amorphous In-Ga-Zn oxide (In:Ga:Zn = 3:1:2), O atom (bonded to 3 In and 1 Zn; 2.88 Å from the defect) at interstitial H (charge -1; as H on metal; nearest metals Zn at 1.7 Å, In at 1.9 Å, In at 2.2 Å, In at 2.8 Å and In at 3.2 Å)
functional: r2SCAN
remark: not checked against measurements; a learned potential made the glass; usually not the lowest form at this charge; without the cell's charged background, about 0.2 eV higher per unit of positive charge; with the core hole its sign may differ
initial-state contribution to the O 1s binding energy shift from the average over O atoms in the defect-free film: -0.06 eV
initial-state oxygen 1s core-electron binding energy minus that of the same atom without the defect: 0.24 eV

excess helium atom in a-Ta$_{36}$Si$_{14}$N$_{50}$, mean over cells, most stable site half filled in equilibrium with ideal He gas
functional: PBEsol on rescaled r2SCAN geometries
remark: not checked against measurements; a cell of the glass isn't fully settled; the glass itself settled at a site, which makes this unsure; a most stable site has a host atom moved to another place, and a lower one may have been missed; a learned potential made the glass
log₁₀ P (gas pressure P in bar) at 25 °C: 17.2
log₁₀ P (gas pressure P in bar) at 100 °C: 14.9
log₁₀ P (gas pressure P in bar) at 400 °C: 10.9

α-quartz GeO$_{2}$, Al substituting for Ge, charge state +1, total spin 1, approximate point group C2
functional: PBEsol on HSE06 geometries
net spin magnetization summed over all Al sites: -0.01 electrons
net spin magnetization summed over all Ge sites: -0.03 electrons
net spin magnetization summed over all O sites: 2.04 electrons

non-crystalline HfO$_{2}$ layer over a non-crystalline InGaZnO$_{4}$ underlayer, O atom (bonded to 1 Zn at 1.95 Å and 2 In at 2.01 to 2.06 Å; 5.6 Å from the defect's centre; 4.5 Å into the amorphous InGaZnO4 from the other interface) at an O vacancy (charge 0; 6.3 Å into the amorphous InGaZnO4 from the interface) in a stack
functional: HSE06
remark: one small model of the interface; includes a wider rearrangement of the stack
IAO atomic charge of oxygen in the electronic ground state: -0.99 e

hfac⁺ (rearranged) + ZrCl$_{3}$ + 2 e⁻ dissociative-ionization channel of e⁻ + ZrCl$_{3}$(hfac) in the gas phase, hfac: hexafluoroacetylacetonato
functional: PBE0-D3(BJ)//ωB97X-D3(BJ)
remark: not checked against measurements
thermodynamic threshold (T = 0 K): 15.05 eV

corundum (Al$_{2}$O$_{3}$), Si–Hf defect pair (Si$_{\mathrm{Al}}$–Hf$_{\mathrm{Al}}$), charge +1, spin 1/2, about C3 symmetry, nucleus: Al with 6 O at 1.80 to 2.10 Å, 2.94 Å from the atom with the most spin, mean of 3 alike
functional: HSE06
remark: this charge is never the stable one; the isotropic part lacks core polarization
principal ²⁷Al hyperfine coupling of smallest magnitude: -1.87 MHz
principal ²⁷Al hyperfine coupling of second-largest magnitude: -3.38 MHz
aluminum-27 A-tensor principal value with the largest magnitude: -3.81 MHz

layer of adsorbed CH$_{3}$C on the Al/Cu-terminated (101) facet of θ-CuAl$_{2}$, 1.41 nm² surface supercell
functional: optB88-vdW//rev-vdW-DF2
remark: not checked against measurements
mean reaction energy per adsorbate for forming the adlayer from CH$_{4}$(g) and H$_{2}$(g), at 0.7 nm⁻²: 2.39 eV

oxygen vacancy (V_O) in low-density amorphous InGaZnO$_{4}$ (ρ = 4.75 g/cm³)
functional: r2SCAN
remark: a learned potential made the glass; not checked against measurements; the RPA puts such levels lower in energy
standard deviation among samples of the (+2/0) adiabatic transition level, each charge's most stable site: 0.04 eV

the reaction Ni(tmeda)Cl* + Al(C2H5)3Cl* → Ni(tmeda)(C2H5)Cl* + Al(C2H5)2Cl* on Al-terminated Ni2Al3(10-11), tmeda: tetramethylethylenediamine
functional: harmonic transition-state theory on rev-vdW-DF2
remark: this method missed its lab check on barriers; the path may rise further; only an estimate, as no saddle converged
base-10 logarithm of the per-site forward rate constant in s⁻¹ at 200 °C and unit coverages: 0.0
base-10 logarithm of the per-site forward rate constant in s⁻¹ at 300 °C and unit coverages: 2.0
base-10 logarithm of the per-site forward rate constant in s⁻¹ at 400 °C and unit coverages: 3.4

2L WSSe (SWSe–SeWS, AbA BcB stacking), ε$_{biaxial}$ = -4%, registry given bottom first, anions in caps
functional: rev-vdW-DF2 with spin-orbit coupling
remark: not checked against measurements
valence-band splitting Δ$_{v}$(K) between the two highest bands: 35 meV
interlayer electrostatic potential difference (top minus bottom, averaged over each layer's atoms): -19.5 mV

hydrogenated amorphous silicon, with 10% H (modelled as H12Si108), reaction Si-H + HBr → Si-Br + H2 of one molecule with one Si-H bond, mean over 3 typical bonds
functional: rev-vdW-DF2 on r2SCAN+rVV10 geometries
remark: the same calculation in r2SCAN+rVV10 missed its lab check on reaction energies; a learned potential made the glass; some cells of the glass have a lower form
reaction energy (relative to the gas-phase molecule and pristine glass, by-product in the gas phase, negative if exothermic): -0.30 eV

amorphous SiO2 with 1.4 free OH per nm², etch step (*O)Si(OH)3 + H2O(g) → *OH + Si(OH)4(g) (H2O breaking the last Si-O back bond; once the site has reacted with 2 H2O), at the Si that starts bonded to O at 1.61, O at 1.63, O at 1.63 and O at 1.63 Å, whose 1.63 Å bond breaks, 1.45 nm² cell
functional: r2SCAN+rVV10
remark: one patch of a glass that a learned potential made; one site of one small amorphous model; the reference surface relaxed to a lower form; the surface is metastable, as it has a lower form; charges from the smooth valence density
q$_{Bader}$(reacting Si) at the TS: 3.23 e
q$_{Bader}$(reacting H) at the TS: 0.68 e

monoclinic ZrO$_{2}$ (space group P2$_{1}$/c), Ta–Mg defect pair (Ta$_{\mathrm{Zr}}$–Mg$_{\mathrm{Zr}}$), charge 0, spin 1/2, about C1 symmetry, nucleus: Zr with 7 O at 2.03 to 2.27 Å, 2.2 Å from the atom with the most spin
functional: HSE06
remark: this charge is never the stable one; the isotropic part is numerically unsure by about 3 MHz; the isotropic part lacks core polarization
⁹¹Zr isotropic hyperfine coupling constant: 11.1 MHz

cubic Cu (space group Fm-3m), uniaxial strain ε$_{zz}$, z ⊥ (100), ε$_{xx}$ = ε$_{yy}$ = ε$_{xy}$ = 0
functional: r2SCAN
remark: past the first instability in r2SCAN
energy relative to the unstrained structure at 15% tensile strain: 124.4 meV/atom

AlN, Si–Li defect pair (Si$_{\mathrm{Al}}$–Li$_{\mathrm{Al}}$), lowest-energy structure taken separately for each charge
functional: HSE06
remark: the spin is unsure; not checked against measurements
lowest principal value of the defect elastic dipole, q = +1, Fermi energy at the valence-band maximum (expansion positive): -2.9 eV
second-largest principal value of the elastic dipole tensor P$_{ij}$ at q = +1 with the Fermi level at the valence band edge (positive sign for expansion): 0.7 eV
highest principal component of the elastic dipole tensor, P$_{max}$ (charge state +1, Fermi level at the valence band maximum, positive for expansion of the host): 5.1 eV

gaseous TaBr2, name: tantalum dibromide
functional: binary-encounter-Bethe (BEB) theory on G0W0 levels//ωB97X-D3(BJ)
remark: not checked against measurements; a ground state's spin is unsure
total electron-impact ionization cross section at 8 eV: 0.00702 Å²
total electron-impact ionization cross section at 10 eV: 0.534 Å²
total electron-impact ionization cross section at 12 eV: 1.49 Å²
total electron-impact ionization cross section at 15 eV: 4.24 Å²
total electron-impact ionization cross section at 20 eV: 7.89 Å²
total electron-impact ionization cross section at 30 eV: 11.9 Å²

molybdenum interstitial in hydrogenated SiCN glass, 21 at.% hydrogen, q = +1, E$_{F}$ = E$_{g}$/2 above the VBM, average of the lowest-energy sites of all cells
functional: r2SCAN
remark: not checked against measurements; the glass is a bond-switching model; the guest binds to a flaw of the glass in some cells; the glass settled further in some cells
solution energy with respect to elemental bulk Mo: 1.50 eV
dissolution energy with respect to a free Mo atom: -4.12 eV

amorphous In-Ga oxide (In:Ga = 1:2), O atom (bonded to 1 In and 2 Ga; 3.14 Å from the defect) at interstitial H (charge +1; as a hydroxyl; nearest metals Ga at 2.6 Å, Ga at 2.6 Å, Ga at 2.7 Å, Ga at 3.1 Å and In at 3.3 Å)
functional: LAK on r2SCAN geometries
remark: such values missed their lab check; a learned potential made the glass; includes a lasting rearrangement of the glass
oxygen-17 quadrupolar coupling C_Q: 4.36 MHz

Rh (space group Fm-3m), cleavage through a sheet of Sn on Rh sites in the (111) plane, 4.0 Sn per nm² or 1 per 4 primitive cells of the plane, neutral cell, cut between atomic planes 2.19 Å apart
functional: RPBE on rescaled r2SCAN geometries
remark: not checked against measurements
W$_{sep}$(with Sn) − W$_{sep}$(pure) per Sn atom for rigid cleavage: -0.90 eV
critical stress σ$_{c}$ for rigid cleavage, estimated at the r²SCAN peak-stress opening: 25.5 GPa
relative change in cohesive strength vs. the pure crystal (estimated at the r2SCAN peak-stress separation): -14.3 %

N$_{2}$H$_{4}$* → 2 NH$_{2}$* step on the Mo(110) surface at an EtCp precoverage of 2.3 per nm², 1.75 nm² surface supercell
functional: rev-vdW-DF2
remark: this method missed its lab check on clean surfaces' barriers; the clean surface's cell may differ in width
transition-state destabilisation relative to the clean surface, both energies referenced to the gas (positive = less stable): 0.76 eV

ZrSi2 (space group Cmcm), C49 structure, axes c < a < b, in tension along [010], other stresses relaxed
functional: RPBE
true stress σ at a tensile strain of 15%: 16.0 GPa
true stress σ at a tensile strain of 17.5%: 17.3 GPa
true stress σ at a tensile strain of 20%: 17.7 GPa
true stress σ at a tensile strain of 21.2%: 17.6 GPa
true stress σ at a tensile strain of 22.5%: 17.1 GPa

non-crystalline In–Ga–Zn oxide with [In]:[Ga]:[Zn] = 2:3:1, In atom (bonded to 5 O at 2.11 to 2.26 Å), sample 6, generated by quenching, no defect introduced
functional: r2SCAN with semicore states
remark: such values missed their lab check, which had only other elements; a learned potential made the glass; the sign means little, as η is near 1
¹¹⁵In C_Q: 179 MHz

Se_S in free-standing puckered monolayer GeS
functional: dielectric-dependent range-separated hybrid r2SCAN
remark: the defect holds the carrier little better than the perfect sheet does; an unsure charge correction; such values missed their lab check
(1+/2+) double donor level above the valence band: -0.40 eV
(1+/2+) double donor level below the conduction band: 3.86 eV
ε(+2/+1) vs. vacuum: -6.54 eV
(2-/0) transition level above the valence band: 3.27 eV
(2-/0) transition level below the conduction band: 0.19 eV
ε(0/-2) vs. vacuum: -2.87 eV

gaseous GaMe2(OH2), name: aquadimethylgallium
functional: binary-encounter-Bethe (BEB) theory on G0W0 levels//ωB97X-D3(BJ)
remark: not checked against measurements
total electron-impact ionization cross section at 50 eV: 12.6 Å²
total electron-impact ionization cross section at 70 eV: 13.2 Å²
total electron-impact ionization cross section at 100 eV: 12.8 Å²
total electron-impact ionization cross section at 200 eV: 10.3 Å²
total electron-impact ionization cross section at 500 eV: 6.27 Å²
total electron-impact ionization cross section at 1000 eV: 3.91 Å²